{"formula": "LiMg₄Fe₂H₁₃", "sg": "P6₃/mmc", "xc": "DFT-r2SCAN", "electron effective mass [m_e]": 1.00}
{"formula": "LaSc₂Au₃", "sg": "P4/mmm", "xc": "DFT-r2SCAN", "V_zz(La) [×10²¹ V/m²]": -15.3, "EFG asymmetry parameter η at the La site": 0.00, "magnitude of C_Q(La) [MHz]": 76.0, "maximum lanthanum nuclear quadrupole resonance (NQR) frequency [MHz]": 16.3, "V_zz(Sc) [×10²¹ V/m²]": 1.26, "EFG asymmetry parameter η at the Sc site": 0.00}
{"formula": "Hf₃Zr₃CuSb₂", "sg": "P6̄2m", "xc": "DFT-r2SCAN", "CIE L*": 76, "redness (a*)": -5, "CIE b*": 4, "CIELAB chroma": 6}
{"formula": "Gd₃Zn₁₁", "sg": "Immm", "xc": "DFT-r2SCAN", "E_f [eV/atom]": -0.35}
{"formula": "Mg₅PtAu₆", "sg": "Immm", "xc": "DFT-r2SCAN", "Pt 5d PDOS at E_F (states/eV/Pt atom)": 0.27, "Au 5d PDOS at E_F (states/eV/Au atom)": 0.051}
{"formula": "CoIr₃Ga₄", "sg": "I4/mmm", "xc": "DFT-r2SCAN", "V_zz(Co) [×10²¹ V/m²]": 1.24, "EFG asymmetry parameter η at the Co site": 0.02, "magnitude of C_Q(Co) [MHz]": 12.6, "maximum cobalt nuclear quadrupole resonance (NQR) frequency [MHz]": 2.71, "V_zz(Ga) [×10²¹ V/m²]": 1.43, "EFG asymmetry parameter η at the Ga site": 0.36}
{"formula": "VMn₂Rh₃", "sg": "Pmmm", "xc": "DFT-r2SCAN", "site-projected magnetic moment of V [μB]": 0.56}
{"formula": "C4H10CaN2O10", "sg": "C2/c", "xc": "r²SCAN+rVV10", "mean atoms-in-molecules (AIM) charge on Ca [e]": 1.66, "mean atoms-in-molecules (AIM) charge on C [e]": 0.49, "mean atoms-in-molecules (AIM) charge on O [e]": -0.83, "mean atoms-in-molecules (AIM) charge on N [e]": 0.88, "mean atoms-in-molecules (AIM) charge on H [e]": 0.29}
{"formula": "Rb₂Tl₂Te₂S", "sg": "C2/m", "xc": "r²SCAN+rVV10", "real part of the dielectric function at 633 nm": 4.6, "imaginary part of the relative permittivity at 633 nm": 3.5}
{"formula": "ordered Hf₀.₅Zr₀.₅Rh₃", "sg": "P4/mmm", "xc": "DFT-r2SCAN", "Hf 5d PDOS at E_F (states/eV/Hf atom)": 0.52, "Zr 4d PDOS at E_F (states/eV/Zr atom)": 0.58, "Rh 4d PDOS at E_F (states/eV/Rh atom)": 0.64}
{"formula": "ScCoIr₂B₂", "sg": "Cmmm", "xc": "DFT-r2SCAN", "E_f [eV/atom]": -0.65}
{"formula": "TaFeRhZn", "sg": "F-43m", "xc": "DFT-r2SCAN", "DOS(E_F) [per eV per atom]": 0.61}
{"formula": "Sc₃CuZn", "sg": "Cmcm", "xc": "DFT-r2SCAN", "stiffness matrix element C44 [GPa]": 56.7, "stiffness matrix element C55 [GPa]": 35.0, "stiffness matrix element C66 [GPa]": 54.3}
{"formula": "Rb3YF7", "sg": "Cm", "xc": "DFT-r2SCAN", "density of states effective mass for electrons [m_e]": 3.8, "effective density of states for electrons at T = 300 K [per cm³]": 1.8e+20, "effective mass of holes [m_e]": 19, "m*_DOS,h [m_e]": 15, "N_V (300 K) [per cm³]": 1.5e+21, "energy separation to the next valence band of the same spin [eV]": 0.11}
{"formula": "InAlF4", "sg": "C2/m", "xc": "r²SCAN+rVV10", "n(In 5s) per atom summed over filled states": 1.6, "In 5s-band center vs. VBM (occupied states) [eV]": -2.61, "n(In 5p) per atom summed over filled states": 0.6, "In 5p-band center vs. VBM (occupied states) [eV]": -4.26, "n(Al 3p) per atom summed over filled states": 0.5, "Al 3p-band center vs. VBM (occupied states) [eV]": -7.67}
{"formula": "RhCu3Zn6", "sg": "P21/m", "xc": "DFT-r2SCAN", "DOS(E_F) [per eV per atom]": 0.26}
{"formula": "LiYSeS", "sg": "R3m", "xc": "DFT-r2SCAN", "cell volume per atom [A^3/atom]": 21.8}
{"formula": "Nb3Ir4Zn", "sg": "P4/mmm", "xc": "DFT-r2SCAN", "plasma energy [eV]": 6.77, "root-mean-square Fermi velocity [×10⁵ m/s]": 5.96, "ρ_0 × λ [×10⁻¹⁶ Ω m²]": 6.87, "smallest principal plasma frequency [eV]": 5.95, "plasma frequency along the direction where it is highest [eV]": 7.14, "figure of merit ρλ along the optimal transport axis [×10⁻¹⁶ Ω m²]": 6.12}
{"formula": "Li4OsH6", "sg": "R-3c", "xc": "DFT-r2SCAN", "mean atoms-in-molecules (AIM) charge on Li [e]": 0.88, "mean atoms-in-molecules (AIM) charge on Os [e]": -0.25, "mean atoms-in-molecules (AIM) charge on H [e]": -0.55}
{"formula": "Sr₂Rh", "sg": "Pnma", "xc": "DFT-r2SCAN", "Sr 4d PDOS at E_F (states/eV/Sr atom)": 0.45, "Rh 4d PDOS at E_F (states/eV/Rh atom)": 0.33}
{"formula": "AcInIO6", "sg": "P312", "xc": "DFT-r2SCAN", "V_zz(I) [×10²¹ V/m²]": 1.28, "EFG asymmetry parameter η at the I site": 0.00, "magnitude of C_Q(I) [MHz]": 21.2, "maximum iodine nuclear quadrupole resonance (NQR) frequency [MHz]": 6.37, "V_zz(O) [×10²¹ V/m²]": 10.6, "EFG asymmetry parameter η at the O site": 0.49}
{"formula": "orthorhombic perovskite CaCoO₃", "xc": "DFT-HSE06", "m_e* (lightest direction) [m_e]": 0.36, "conduction-band effective mass along the heaviest axis [m_e]": 1.8, "density of states effective mass for electrons [m_e]": 0.77, "effective density of states for electrons at T = 300 K [per cm³]": 1.7e+19, "effective mass of holes [m_e]": 1.5, "effective mass of holes m_h along the lowest-mass direction [m_e]": 1.0}
{"formula": "LaYAuSi₃", "sg": "Fmmm", "xc": "DFT-r2SCAN", "bulk modulus [GPa]": 103}
{"formula": "Ag₂HgZnF₆", "sg": "P2₁/c", "xc": "DFT-r2SCAN", "Zn–F nearest-neighbor distance [Å]": 2.02, "Hg–F nearest-neighbor distance [Å]": 2.29, "Ag–F nearest-neighbor distance [Å]": 2.40}